the Ta-Co-Ni compound TaCoNi2 (P4/mmm) was studied in BLYP, where its ΔH_f equals -0.3 eV atom⁻¹.